RPA@r2SCAN predicts that C5Ge3 [Cm, No. 8] (remark: doubtful: the cell and its end members may not have kept one structure) has an alloy formation energy referenced to the P63/mmc phases of germanium and carbon of 616.6 meV atom⁻¹.